crystal  symmetry  case  theory  remark  phonon frequency below which 50% of the heat is carried [1/cm]  phonon frequency below which 90% of the heat is carried [1/cm]
Ba$_{2}$MnZrSe$_{5}$  Cmc2$_{1}$  absolute temperature 600 K  r2SCAN+rVV10  -  32  91
Ca$_{3}$Ta$_{2}$O$_{8}$  Cmce  absolute temperature 600 K  r2SCAN  -  47  175
Er$_{3}$Au$_{3}$Sb$_{4}$  I-43d  absolute temperature 300 K  r2SCAN  -  25  70
Ag$_{2}$NiMnO$_{4}$  P2/m  absolute temperature 600 K  r2SCAN+U  -  88  276
La$_{2}$NiCoO$_{6}$  R-3  absolute temperature 600 K  r2SCAN+U  -  83  439
Sr2TbRuO6  P21/c  at 300 K  r2SCAN  -  60  164
Na$_{2}$Li$_{3}$FeO$_{4}$  Pnnm  absolute temperature 300 K  r2SCAN+U  -  62  171
LaAsP$_{4}$  P2$_{1}$/m  absolute temperature 300 K  r2SCAN  -  47  120
Cu2Ge3O8  C2/m  at 300 K  r2SCAN  -  75  193
Ba2TaWO6  Fm-3m  at 300 K  r2SCAN+U  -  84  227
Sr$_{2}$MnN$_{3}$  Cmce  absolute temperature 300 K  r2SCAN  -  59  282
VSbSe3  Pnma  at 600 K  r2SCAN+rVV10  -  36  104
GaIrS$_{3}$  P2$_{1}$/m  absolute temperature 300 K  r2SCAN+rVV10  -  53  123
SrNiSi$_{2}$O$_{6}$  C2/c  absolute temperature 300 K  r2SCAN+U  -  78  304
KMgIrCl$_{6}$  P-31c  absolute temperature 300 K  r2SCAN+rVV10  -  34  91
ordered AgGa$_{0.5}$Al$_{0.5}$O$_{2}$  P-3m1  absolute temperature 600 K  r2SCAN  -  112  345
Ag$_{2}$MnGeS$_{4}$  I-4  absolute temperature 300 K  r2SCAN  -  33  116
CoMnCrO4  P4122  at 300 K  r2SCAN+U  -  83  238
Li2TiF6  P42/mnm  at 300 K  r2SCAN  -  87  270
MgIn$_{2}$HfO$_{6}$  R3  absolute temperature 300 K  r2SCAN  -  54  107
YAl$_{2}$N$_{3}$  Cmc2$_{1}$  absolute temperature 600 K  r2SCAN  -  78  388
MgZn2CrN4  Pmn21  at 300 K  r2SCAN  -  61  115
Y$_{2}$Se$_{2}$S  Immm  absolute temperature 600 K  r2SCAN+rVV10  -  56  132
CoSnO$_{3}$  R3c  absolute temperature 300 K  r2SCAN+U  -  68  188
ordered Mg$_{0.2}$Hg$_{0.4}$Cd$_{0.4}$Te  I-4m2  absolute temperature 300 K  r2SCAN+rVV10  -  33  76
Ca2MnN3  P-1  at 300 K  r2SCAN  -  83  239
Mn$_{2}$TeS$_{6}$  C2/m  absolute temperature 300 K  r2SCAN+rVV10  -  58  139
Ag$_{4}$SnP$_{10}$  R3m  absolute temperature 600 K  r2SCAN  -  34  135
Ca$_{3}$Si$_{2}$As$_{4}$  C2/c  absolute temperature 300 K  r2SCAN  -  55  123
Sr$_{2}$FePdO$_{6}$  R-3  absolute temperature 300 K  r2SCAN+U  These force constants put the top of the spectrum at 605 cm⁻¹, where frozen waves give 657, so the fit is doubtful  91  296
olivine MgNiSiO$_{4}$  -  absolute temperature 300 K  r2SCAN+U  -  91  213
NiAs$_{2}$O$_{6}$  P-31m  absolute temperature 300 K  r2SCAN+U  -  104  269